Calculated properties

Within SevenNet-0 (machine-learned potential), MgMn3S4 (P-4m2, tetragonal) is found to have a formation enthalpy of -0.8 eV/atom. Within GGA-PBEsol, ZrHfO4 (P-4m2) is found to have a formation enthalpy of -3.6 eV/atom. Within GGA-PBE, CoAuSi2 (Pmn2_1, orthorhombic) is found to have a formation enthalpy of -0.1 eV/atom. rock-salt ZnS was studied in PET-OMAD-S (machine-learned potential), where its formation enthalpy equals -0.6 eV/atom. Experimentally, ZnS (zinc blende, F-43m) has a formation enthalpy of -203 kJ/mol (298 K). Within LDA, Mn2GaAlSn2 (P4mm, tetragonal) (remark: doubtful: it includes the strain energy of another functional's geometry) is found to have a formation enthalpy of 0.0 eV/atom. SnSi3C4 (Amm2) was studied in PET-MAD-S 1.6 (machine-learned potential), where its formation enthalpy equals 0.1 eV/atom. Ti6Co16Ge7 (Fm-3m, cubic) was studied in GGA-PBE, where its formation enthalpy equals -0.4 eV/atom. A free-standing 2D crystal of As2O3 was studied in r²SCAN (remark: doubtful: it includes the strain energy of another functional's geometry), where its formation enthalpy equals -1.3 eV/atom. Janus SnSSe (P3m1, trigonal) was studied in PBE+D3(BJ), where its formation enthalpy equals -0.4 eV/atom. Within GGA-PBEsol, ZrSi3C2Ge2 (Amm2, orthorhombic) is found to have a formation enthalpy of 0.2 eV/atom. Within rVV10, SnGeTe2 (Pm) is found to have a formation enthalpy of -0.2 eV/atom. Sn2GeSiO6 (R3, rhombohedral) was studied in GGA-PBEsol, where its formation enthalpy equals -1.9 eV/atom.